Simulation summary

Calculations on La4Co3Ga16 (space group P4/mmm) with DFT (r2SCAN) yield a N_5d(EF) of La in states/(eV·La atom) of 0.17, a N_4f(EF) of La in states/(eV·La atom) of 0.056, a N_3d(EF) of Co in states/(eV·Co atom) of 0.37, a N_4s(EF) of Ga in states/(eV·Ga atom) of 0.025 and a N_4p(EF) of Ga in states/(eV·Ga atom) of 0.12. With DFT (r2SCAN), we obtain for Sc2CoCu (space group Fm-3m) a N_3d(EF) of Sc in states/(eV·Sc atom) of 0.53, a N_3d(EF) of Co in states/(eV·Co atom) of 0.30 and a N_3d(EF) of Cu in states/(eV·Cu atom) of 0.12. With DFT (r2SCAN), we obtain for La3Cu3Al8 (space group Immm) a N_5d(EF) of La in states/(eV·La atom) of 0.97, a N_4f(EF) of La in states/(eV·La atom) of 0.047, a N_3d(EF) of Cu in states/(eV·Cu atom) of 0.11 and a N_3p(EF) of Al in states/(eV·Al atom) of 0.23. Calculations on Zr3NiIr2Al3 (space group P-62m) with DFT (r2SCAN) yield a N_4d(EF) of Zr in states/(eV·Zr atom) of 0.47, a N_3d(EF) of Ni in states/(eV·Ni atom) of 0.29, a N_5d(EF) of Ir in states/(eV·Ir atom) of 0.39 and a N_3p(EF) of Al in states/(eV·Al atom) of 0.29. Calculations on SrMgPt2Zn (space group I-4m2) with DFT (r2SCAN) yield a N_4d(EF) of Sr in states/(eV·Sr atom) of 0.33, a N_5d(EF) of Pt in states/(eV·Pt atom) of 0.20 and a N_3d(EF) of Zn in states/(eV·Zn atom) of 0.009. Calculations on EuCuSn2 (space group Cmcm) with DFT (r2SCAN) yield a N_5d(EF) of Eu in states/(eV·Eu atom) of 0.38, a N_4f(EF) of Eu in states/(eV·Eu atom) of 0.61, a N_3d(EF) of Cu in states/(eV·Cu atom) of 0.10, a N_5s(EF) of Sn in states/(eV·Sn atom) of 0.045 and a N_5p(EF) of Sn in states/(eV·Sn atom) of 0.29. Calculations on NiPt6Zn (space group P4/mmm) with DFT (r2SCAN) yield a N_3d(EF) of Ni in states/(eV·Ni atom) of 2.16, a N_5d(EF) of Pt in states/(eV·Pt atom) of 0.97 and a N_3d(EF) of Zn in states/(eV·Zn atom) of 0.010. With DFT (r2SCAN), we obtain for Ti2Pd2In (space group P4/mbm) a N_3d(EF) of Ti in states/(eV·Ti atom) of 1.26, a N_4d(EF) of Pd in states/(eV·Pd atom) of 0.22, a N_5s(EF) of In in states/(eV·In atom) of 0.025 and a N_5p(EF) of In in states/(eV·In atom) of 0.33.